DFT results

## amorphous In-Ga-Zn oxide (In:Ga:Zn = 3:1:1), O atom (bonded to 3 In; 3.06 Å from the defect) at an O vacancy (charge 0; the missing O was bonded to 4 In; nearest metals In at 1.9 Å, In at 2.0 Å, In at 2.6 Å, In at 2.6 Å and In at 3.6 Å)
HSE06 on r2SCAN geometries results
remark: such values missed their lab check; a learned potential made the glass
quadrupole coupling C_Q of ¹⁷O: 5.47 MHz

## gas-phase dissociation BMe2(OiPr) → BMe2 + OiPr
PBE0-D3(BJ)//ωB97X-D3(BJ) results
remark: not checked against measurements
bond dissociation energy at 0 K: 5.66 eV

## bare W(110) surface, reaction Mo(NMe2)4 → C8H23MoN4* + H* (by C-H scission; Mo(NMe2)4 = tetrakis(dimethylamido)molybdenum) at a full inhibitor layer of butanethiol (bound by BuSH → C4H9* + S* + ½ H2; 2.7 per nm²), less one molecule per cell,, in-plane cell area 1.48 nm²
optB88-vdW//r2SCAN+rVV10 results
remark: not checked against measurements
reaction energy (from the separated reactants to the adsorbed products): -1.37 eV

## amorphous In-Zn oxide (In:Zn = 1:1), O atom (neighbours Zn at 2.00 Å (which has 4 O), Zn at 2.06 Å (5 O), In at 2.12 Å (6 O), In at 2.36 Å (6 O)), defect-free, quenched sample 1, 1 eV broadening, energy scale calibrated to ZnO's measured peak
LAK with a full core hole on r2SCAN geometries results
remark: not checked against measurements; a learned potential made the glass
peak cross-section of the O K-edge absorption (1st of 3 peaks): 1.23 Mb
peak cross-section of the O K-edge absorption (2nd of 3 peaks): 0.81 Mb
peak cross-section of the O K-edge absorption (3rd of 3 peaks): 0.38 Mb

## wurtzite-structure AlN with 8.33% of its cation sites occupied by B, (0001) film, +2% biaxial strain, Al<sub>44</sub>B<sub>4</sub>N<sub>48</sub> SQS cell, homogeneous polarization switching via the h-BN-like structure
r2SCAN+rVV10 results
spontaneous polarization (half the charge switched along c): 129.7 μC/cm²
mean travel of the anions relative to the cations: 1.098 Å
effective charge of an anion over its travel: -3.02 e

## the 180° domain wall on (21-30) in wurtzite AlN, an IDB* with a kink every 2½ cells, whose step moves those kinks, at +1% biaxial strain across the polar axis
r2SCAN+rVV10 results
remark: not checked against measurements
wall energy: 277.8 mJ/m²
barrier for the whole wall to move one step: 180.9 mJ/m²
field that removes the barrier for the whole wall to move at 0 K: 25 MV/cm
change in polarization across the wall: 260.3 μC/cm²

## HfZrO4 (Pc), vacancy of Hf, polar orthorhombic phase, Hf and Zr in alternate (001) planes, charge -3, spin 1/2, about C1 symmetry, nucleus: O with 1 Hf at 2.11 Å, 1 Zr at 2.14 Å and 1 O at 2.20 Å, with the most spin
HSE results
remark: this charge is never the stable one
isotropic ¹⁷O hyperfine coupling a: -45.7 MHz
axial ¹⁷O hyperfine coupling b (A∥ = a + 2b): -123 MHz
quadrupole coupling eQVzz/h of ¹⁷O: -13.5 MHz
field-gradient asymmetry η: 0.29
net spin on the atom (in its Voronoi cell): 0.810 electrons
net s spin on the atom (in its PAW sphere): 0.012 electrons

## 4H polytype of SiC (P6₃mc) in which gallium occupies 1.56% of the carbon sites (7.6×10²⁰ dopants per cm³), periodic array of neutral dopants, site beside 4 Si (hexagonal), at the undoped r2SCAN lattice, site symmetry 3m
r²SCAN results
remark: not checked against measurements; another form is close in energy, and other methods may prefer it
mean nearest-neighbor distance of Ga: 2.167 Å
shortest nearest-neighbor distance of Ga: 2.156 Å
longest nearest-neighbor distance of Ga: 2.171 Å
displacement of Ga from the lattice site: 0.03 Å
magnetic moment per dopant: 1 μB
mean nearest-neighbor distance of the replaced atom in the undoped host: 1.886 Å

## V_O+NH near the interface of amorphous HfO<sub>2</sub> on amorphous In<sub>3</sub>GaZn<sub>2</sub>O<sub>8</sub>, d<sub>int</sub> = 0.5 Å (in a-In<sub>3</sub>GaZn<sub>2</sub>O<sub>8</sub>, from interface #1)
HSE results
remark: one site in one model; a lower structure may be missing; not checked against measurements
binding energy (positive if bound) relative to a free NH radical (Fermi level at mid-gap of amorphous In3GaZn2O8): 3.26 eV

## Sr-substituted rutile TiO<sub>2</sub> (8-f.u. supercell, 1 Sr_Ti, 1 oxygen vacancy), lowest-energy arrangement identified, zero stress, space group Cm (No. 8), axes of the ideal rutile cell with a ≤ b
r2SCAN+rVV10 results
remark: this method missed its lab check; undoped rutile TiO2 comes out much too soft
soft-mode frequency along a: 31 cm-1
soft-mode frequency along b: 31 cm-1
soft-mode frequency along c: 214 cm-1
soft-mode share of the ionic permittivity along a: 0.12
soft-mode share of the ionic permittivity along b: 0.12
soft-mode share of the ionic permittivity along c: 0.16

## amorphous InGaZnO4, O atom (neighbours Ga at 1.91 Å (which has 5 O), Zn at 2.01 Å (4 O), In at 2.17 Å (5 O), In at 2.21 Å (5 O); 2.6 Å from the defect) at an O vacancy (charge +2; the missing O was bonded to 2 In, 1 Ga and 1 Zn; nearest metals In at 2.3 Å, Zn at 2.4 Å, In at 2.5 Å, Ga at 2.8 Å and Zn at 3.3 Å)
LAK on r2SCAN geometries results
remark: such values missed their lab check; a learned potential made the glass
quadrupole coupling C_Q of ¹⁷O: 2.50 MHz
field-gradient asymmetry η: 0.12

## gallium monoarsenide (GaAs), oxygen-on-arsenic substitution (O<sub>As</sub>), charge state +1, free-carrier scattering neglected, defect concentration 1 × 10²⁰ cm⁻³
HSE06 (partly with r2SCAN force constants) + T-matrix and Boltzmann transport results
remark: the same calculation in r2SCAN missed its lab check on dopants that give free carriers; the defect's scattering is probably a little low
lattice thermal conductivity at 300 K (free paths limited by boundaries to 20 nm): 5.42 W/(m K)
lattice thermal conductivity at 300 K (free paths limited by boundaries to 100 nm): 10.0 W/(m K)
lattice thermal conductivity at 300 K (free paths limited by boundaries to 1000 nm): 16.2 W/(m K)

## midpoint of the 1/6[11-2](111) slip path in a random fcc Cu<sub>0.833</sub>Ga<sub>0.167</sub> alloy, before any segregation
PBEsol on r2SCAN geometries results
remark: not checked against measurements
generalized stacking fault energy: 133 mJ/m²

## cyclo[CH2CH2CH2CHCH2CH2CHCH] adsorbed on Si-terminated IrSi(011) (axes b < a < c)
r2SCAN+rVV10//rev-vdW-DF2 results
remark: the same calculation in rev-vdW-DF2 missed its lab check
formation energy (against CH4(g) and H2(g)): 6.09 eV

## amorphous Al<sub>2</sub>O<sub>3</sub> with 7.2 OH/nm², reaction O-H* + MoCl5 → O-MoCl4* + HCl at a full inhibitor layer of pivalic acid (bound by tBuCOOH + OH* → C5H9O2* + H2O; 3.6 per nm²), less one molecule per cell,, 1.11 nm² supercell, gas pressure 10 Pa
transition-state theory on optB88-vdW//r2SCAN+rVV10 results
remark: not checked against measurements; from a constrained structure, not a true saddle; one patch of a glass that a learned potential made; the slab has a lower form; the true top may be higher; with estimated vibrations
log10 of the rate constant of the reaction from the adsorbed state in s⁻¹ (400 °C): 2.2

## *CH<sub>2</sub>CCH → *CH<sub>2</sub>CC + *H on the Al/Ir-terminated IrAl(110) facet
rev-vdW-DF2 results
remark: this method missed its lab check; a much lower path may exist
activation barrier from the adsorbed reactant: 1.46 eV